[r2SCAN+rVV10] Rb7GaP8O24 (space group P1): net magnetic moment = 0.00 μB/atom
[r2SCAN+U] Ca₄RhV₃O₁₂ (space group P-1, No. 2): net magnetic moment = 0.00 μB/atom
[r2SCAN+rVV10] KAuH3 (space group I4/mmm): net magnetic moment = 0.00 μB/atom
[r2SCAN+U] barium molybdate (space group Pnma, No. 62): net magnetic moment = 0.00 μB/atom
[r2SCAN+rVV10] Rb₂Cu₂TiSe₄ (space group P4₂/mcm, No. 132): net magnetic moment = 0.00 μB/atom
[DFT (r2SCAN)] YLF (space group I4₁/amd, No. 141): net magnetic moment = 0.00 μB/atom
[r2SCAN+U] molybdenum trioxide (space group P2₁, No. 4): net magnetic moment = 0.00 μB/atom
[DFT (r2SCAN)] CuAg₂Zn₃ (space group P4/mmm, No. 123): net magnetic moment = 0.00 μB/atom
[DFT (r2SCAN)] Sc₃TiNb₄N (space group P4/mmm, No. 123): net magnetic moment = 0.00 μB/atom
[r2SCANh] AcAuO2 (space group R-3m): net magnetic moment = 0.00 μB/atom
[hybrid DFT (HSE06)] β-GaAlO₃: net magnetic moment = 0.00 μB/atom
[r2SCAN+rVV10] In₂Ga₂SiTe₄ (space group C2, No. 5): net magnetic moment = 0.00 μB/atom
[r2SCANh] Cu6TiSi2S9 (space group Imm2): net magnetic moment = 0.00 μB/atom
[DFT (r2SCAN)] CaAg4Al8Si (space group P4mm): net magnetic moment = 0.00 μB/atom
[DFT (r2SCAN)] Ag₃Zn₄Ga (space group P-6m2, No. 187): net magnetic moment = 0.00 μB/atom
[r2SCAN+rVV10] HgZn₂Be₇Te₁₀ (space group P-4m2, No. 115): net magnetic moment = 0.00 μB/atom
[vdW-DF-cx] thallium(I) sulfide (space group P-3m1, No. 164): net magnetic moment = 0.00 μB/atom
[DFT-PBEsol] antifluorite Be₂Si: net magnetic moment = 0.00 μB/atom
[r2SCAN+U] double perovskite Ba₂MgMoO₆: net magnetic moment = 0.00 μB/atom
[r2SCAN+U] copper niobate (space group Pbcn, No. 60) (remark: the magnetic order is undecided): net magnetic moment = 0.11 μB/atom
[DFT (r2SCAN)] Tl2HfSi3O9 (space group P63/m): net magnetic moment = 0.00 μB/atom
[r2SCAN+D4] GaHfTe (space group P4/nmm, No. 129): net magnetic moment = 0.00 μB/atom
[r2SCAN+rVV10] HfOsTe (space group F-43m): net magnetic moment = 0.00 μB/atom
[hybrid DFT (HSE06)] MgAl₂SiAs₄ (space group I-4, No. 82): net magnetic moment = 0.00 μB/atom
[DFT (r2SCAN)] Sr₂CaHgHf₂ZrTiO₁₂ (space group P1, No. 1): net magnetic moment = 0.00 μB/atom
[hybrid DFT (HSE06)] Al₂SiO₅ (space group C2/c, No. 15): net magnetic moment = 0.00 μB/atom
[DFT (r2SCAN)] BaLaGe6 (space group P-6m2): net magnetic moment = 0.00 μB/atom
[r2SCAN+U] Na₃AgCu₄O₈ (space group Pmm2, No. 25): net magnetic moment = 0.00 μB/atom
[r2SCAN+rVV10] Li₂SrSiTe₄ (space group P3₁21, No. 152): net magnetic moment = 0.00 μB/atom
[hybrid DFT (HSE06)] B-Nb2O5 (space group C2/c): net magnetic moment = 0.00 μB/atom
[DFT (r2SCAN)] Ga₂SiO₅ (space group P-1, No. 2): net magnetic moment = 0.00 μB/atom
[hybrid DFT (HSE06)] HgGa2SiP4 (space group I-4): net magnetic moment = 0.00 μB/atom